Calculated properties

Crystal	Space group	Case	Theory	Remark	Static dielectric constant	observed
cubic BaF2	-	-	GGA-PBEsol	-	7.8	static permittivity 7.33 (cubic, at 2 MHz)
CdMgTe2	#156	-	GGA-PBE	doubtful	9.7	-
rock-salt ClLi	-	biaxially strained by +3% in the (111) plane	DFT-LDA	-	12.4	unstrained ClLi (Fm-3m): static permittivity 11.9
CsKO	#216	+1.6% (111) biaxial strain, out-of-plane dimension fixed	DFT-LDA	-	12.0	-
H2KO3PS	#8	+1% (010) biaxial strain, out-of-plane dimension fixed	GGA-PBEsol	-	7.1	-
zinc-blende BP	-	-	GGA-PBEsol	-	9.5	static permittivity 11 (zincblende, 300 K)
CaMg2Sb2	#164	biaxially strained by +1.2% in the (10-10) plane	GGA-PBEsol	-	17.3	-
Al2AsP	#156	-2.4% uniaxial deformation along [0001]	GGA-PBEsol	-	11.1	-
AlGaB2N4	Amm2	+2% uniaxial strain along [001], other dimensions held	GGA-PBEsol	-	10.7	-
MgCd2ZnSe4	Amm2	-3.6% uniaxial strain along [100], other dimensions held	GGA-PBEsol	doubtful	9.6	-
C8Si7Sn	#6	-	GGA-PBE	-	11.1	-
cubic Cl2Sr	-	biaxially strained by -2% in the (001) plane	GGA-PBEsol	-	7.3	unstrained Cl2Sr (fluorite, Fm-3m): static permittivity 9.2 (298 K)
smithsonite (CO3Zn)	-	-	r²SCAN	-	9.7	static permittivity 9.5 (smithsonite)
HINaRb	#99	-1% uniaxial deformation along [001]	GGA-PBE	-	8.5	-
GaP	R-3m	+2% biaxial strain in the (11-20) plane, other dimensions held	r2SCAN+D4	-	12.6	unstrained GaP (zincblende, F-43m): static permittivity 11.1 (298 K)
rock-salt MgSe	#225	-0.75% uniaxial deformation along [110]	GGA-PBE	-	19.4	-